Simulation summary

Q: What does GGA-PBE give for Pd3Rb2Te4 (space group Fddd)?
A: The ΔHf is -0.65 eV/atom.

Task: estimate the PET-OMat-S (machine-learned potential) result for Co12WNb3 (space group P4/mmm).
Answer: polycrystalline shear modulus in the Voigt-Reuss-Hill approximation 116.4 GPa, Young's modulus (Voigt–Reuss–Hill average) 295.2 GPa, single-crystal elastic constant C11 312.9 GPa, single-crystal elastic constant C12 161.1 GPa, single-crystal elastic constant C13 161.6 GPa and single-crystal elastic constant C33 313.2 GPa